A molybdenum-on-aluminum substitution in α-AlF3 in R-3c, No. 167 was studied in DD-RSH-CAM (remark: less sure for a partly filled d or f shell; the host's gap may be too wide), where its (1+/2+) CTL above the VBM equals 4.47 eV, its (1+/2+) CTL below the CBM equals 11.04 eV, its (0/1+) CTL above the VBM equals 7.14 eV, its (0/1+) CTL below the CBM equals 8.38 eV, its (1-/0) CTL above the VBM equals 12.90 eV and its (1-/0) CTL below the CBM equals 2.62 eV.
the gas-phase dissociative electron attachment e⁻ + Te(NH2)(NEtMe) → Te(NEtMe) + NH2⁻ was studied in B2GP-PLYP-D3(BJ)//ωB97X-D3(BJ) (remark: not checked against measurements), where its thermochemical onset at 0 K equals 1.49 eV.
Within ωB97X-D3(BJ), the transition state of the gas-phase silylation WH2Cp2 + SiH4 → WH(SiH3)Cp2 + H2 (singlet path) is found to have an interatomic distance of the nascent H-H bond of 1.30 Å and a H-H Mayer bond order (forming bond) of 0.18.
Within hybrid DFT (HSE06), a nickel-on-tungsten substitution in 2H-WSe2 in P6_3/mmc, No. 194 (remark: less sure for a partly filled d or f shell; this method missed its lab check) is found to have a (1-/0) CTL above the VBM of 0.68 eV and a (1-/0) CTL below the CBM of 0.84 eV.
Within r2SCAN + T-matrix and Boltzmann transport, a zinc-on-aluminum substitution in alpha-Al2O3 (charge -1, no free-carrier scattering, 1e20 defects/cm³, averaged over directions) (remark: this method missed its lab check on dopants that give free carriers; the defect's scattering is probably a little low) is found to have a lattice thermal conductivity κL at 300 K including only the force-constant perturbation of the defect of 36.2 W/m-K.
Within LAK on r2SCAN geometries, an O atom (bonded to 3 In and 1 Zn; 3.14 Å from the defect) at an O vacancy holding one H (charge +1; as H on metal; the missing O was bonded to 2 In and 1 Zn; nearest metals In at 2.0 Å, In at 2.2 Å, Zn at 2.6 Å, Ga at 3.4 Å and Ga at 3.6 Å) in amorphous InGaZnO4 (remark: such values missed their lab check; a learned potential made the glass; includes a lasting rearrangement of the glass) is found to have an oxygen-17 quadrupolar coupling C_Q of -0.89 MHz.
Within PBEsol on HSE06 geometries, an O vacancy (charge +2; 0.2 Å into the monoclinic HfO2 from the interface; nearest its centre are O at 1.3 Å, Si at 1.5 Å and O at 1.7 Å) in a stack of m-HfO2(001) on a-SiO2 (remark: atoms' shifts narrowly missed their lab check; one small model of the interface; includes a wider rearrangement of the stack; atoms move off their sites; the defect has rebonded away from its first site; not converged with the cell's size) is found to have a defect-induced initial-state Si 2p CLS of a single atom at 3.3 Å from the centre of the defect of 0.77 eV, a defect-induced O 1s core-level binding energy shift (initial-state approximation, single atom at 3.6 Å from the defect centre, lower-valued of 2 groups there) of 0.45 eV, a defect-induced ΔEB(O 1s) (initial state, one atom 3.6 Å from the defect center, higher of 2 distinct values there) of 0.79 eV, a defect-induced O 1s core-level binding energy shift (initial-state approximation, single atom at 3.7 Å from the defect centre, lower-valued of 2 groups there) of 0.31 eV and a defect-induced ΔEB(O 1s) (initial state, one atom 3.7 Å from the defect center, higher of 2 distinct values there) of 0.83 eV.
LuNiAl in P-62m (r2SCAN structure) was studied in r2SCAN+SOC + Boltzmann transport with a constant mean free path (remark: the same calculation in r2SCAN missed its lab check; so anisotropic that a polycrystal's value can lie far from the mean), where its effective carrier density derived from the magnitude of the averaged Hall coefficient at 295 K equals 7.51 ×10²² cm⁻³ and its Hall mobility per nm of mean free path at 295 K equals 0.683 cm²/(V s).